Calculated properties

With r²SCAN+rVV10, we obtain for orthorhombic CH4N4O2 in Fdd2 a formation energy from the elements of -0.3 eV per atom.